## pristine Cu(111), Co atom (in C5H5Co; bonded to 5 C, and to 3 Cu of the surface) of the adsorbed product of the step Co(C5H5)(CO)* → Co(C5H5)* + CO* (earlier: CoCp(CO)2 dissociates at its bond to CO), coverage 1.14 per nm²
PBEsol ΔSCF on r²SCAN+rVV10 geometries results
remark: its lab check passed, but had no case like this; may be in another magnetic state; its calibration, in a metal, may not carry over; the product may have lower forms; less sure for a transition metal in a compound
core-level Co 2p3/2 binding energy (from the Fermi level, calibrated to one measured line): 777.78 eV

## anatase (titania), Cu_Ti defect, net spin 5 μB at charge +2 and 4 μB at charge +1
HISS results
remark: the same atoms are lower as another defect; a lower electronic state was found; such values missed their lab check
vertical emission energy if radiative (electron capture at charge +2): 2.19 eV

## gas-phase ligand exchange between ReCl₅ and Zn(C₂H₅)₂ to form Re(C₂H₅)Cl₄ and Zn(C₂H₅)Cl
PBE0-D3(BJ)//ωB97X-D3(BJ) (ωB97X-V for some structures) results
remark: not checked against measurements; strong spin-orbit coupling is left out
reaction enthalpy at 298 K: -117.3 kJ/mol

## amorphous In-Ga-Zn oxide (In:Ga:Zn = 1:3:6), Ga atom (bonded to 5 O; to 4 O without the defect; 2.35 Å from the defect) at an O vacancy (charge +2; the missing O was bonded to 1 Ga and 3 Zn; nearest metals Zn at 1.7 Å, Ga at 2.3 Å, Ga at 2.6 Å, Zn at 2.8 Å and Zn at 2.8 Å)
DFT-r2SCAN results
remark: such values missed their lab check; a learned potential made the glass; includes a lasting rearrangement of the glass
quadrupole coupling C_Q of ⁷¹Ga: 32.7 MHz
field-gradient asymmetry η: 0.83

## extra Fe atom in organosilicate glass (SiCOH) with CH₂ as a quarter of its bridges, mean over cells' lowest sites
r²SCAN+rVV10 on r²SCAN geometries results
remark: not checked against measurements; the glass is a bond-switching model
transition level above valence band (+2/+1): 1.36 eV
transition level above valence band (+1/0): 2.55 eV
transition level above valence band (0/-1): 4.20 eV

## reaction Ir(EtCp)(chd)* → Ir(cyclo[C(CH2CH2)CHCHCHCH])(chd)* + H* on Ir(100), chd: 1,3-cyclohexadiene
optB88-vdW//rev-vdW-DF2 results
remark: the same calculation in rev-vdW-DF2 missed its lab check; an adsorbed state has a lower form, perhaps behind a barrier
activation barrier from the adsorbed reactant: 0.80 eV

## clean Mo(211) surface after uptake of 12.4 Br atoms/nm², 0.97 nm² cell
r²SCAN+rVV10 results
remark: a rebuilt layer, which a real surface needn't reach; r2SCAN+rVV10's magnetism here may be an artefact
mean Bader charge before the modification (surface Mo bonded to 1 Br of the added atoms): 0.01 e
mean Bader charge after the modification (surface Mo bonded to 1 Br of the added atoms): 0.19 e
mean length of the intact back bonds to Mo before the modification (surface Mo bonded to 1 Br of the added atoms): 2.697 Å
mean length of the intact back bonds to Mo after the modification (surface Mo bonded to 1 Br of the added atoms): 2.703 Å

## baddeleyite-type hafnium dioxide, (Si_Hf + Cuᵢ) complex, charge +3, atom: O with 1 Cu at 1.82 Å, 1 Si at 1.86 Å and 2 Hf at 2.43 to 2.52 Å, 1.8 Å from the defect
r²SCAN ΔSCF results
remark: such values missed their lab check; less sure, as charge may have moved towards the hole
core-level O 1s binding-energy shift (relative to the same site in the perfect crystal): 1.72 eV
core-level O 1s binding-energy shift (relative to the mean over O's sites in the perfect crystal): 1.47 eV
final-state (screening) part of the O 1s shift (relative to the same site in the perfect crystal): -0.65 eV

## a-InGaZnO₄, Ga atom (bonded to 5 O; 3.44 Å from the defect) at an O vacancy holding one H (charge -1; as H on metal; the missing O was bonded to 1 In, 2 Ga and 1 Zn; nearest metals Ga at 1.5 Å, Zn at 1.7 Å, In at 2.4 Å, Ga at 2.5 Å and Ga at 2.9 Å)
LAK on r²SCAN geometries results
remark: such values missed their lab check; a learned potential made the glass; it may ionize in a larger cell; metals trap two of the electrons, and in HSE06 such forms are almost never as stable as charge +1; the sign means little, as η is near 1
quadrupole coupling C_Q of ⁷¹Ga: -14.7 MHz

## tetragonal hafnium orthosilicate (I4₁/amd), W_Si defect
DFT-HSE06 results
distance from the W atom to its nearest neighbour, O (charge +2): 1.74 Å
displacement of the W atom from the lattice site (charge +2): 0.00 Å
distance from the W atom to its nearest neighbour, O (charge +1): 1.80 Å
displacement of the W atom from the lattice site (charge +1): 0.00 Å
distance from the W atom to its nearest neighbour, O (charge 0): 1.83 Å
displacement of the W atom from the lattice site (charge 0): 0.05 Å

## GaN (101̄0) slab with every top Ga bonded to one OH and every top N to one H, plus 6.1 adsorbed HF per nm², 0.99 nm² cell
r²SCAN+rVV10 results
remark: a rebuilt layer, which a real surface needn't reach
mean Bader charge before the modification (surface O bonded to 1 H of the added atoms): -1.26 e
mean Bader charge after the modification (surface O bonded to 1 H of the added atoms): -1.22 e

## tetragonal Ta₄N₃ (I4/mmm), Y_Ta defect, vacancy-ordered rock-salt structure, the lowest of the inequivalent sites
RPBE on r²SCAN geometries results
remark: not checked against measurements
solution energy (against bulk Y and bulk Ta): -0.71 eV